Computed values

α-NiS (P6₃/mmc), +2.4% biaxial strain in the (11-20) plane by PBEsol → density of states within about 0.2 eV of the Fermi level 0.604 states/eV per atom, energy relative to the unstrained cell 6.413 meV/atom, mean in-plane stress, positive in tension 3.484 GPa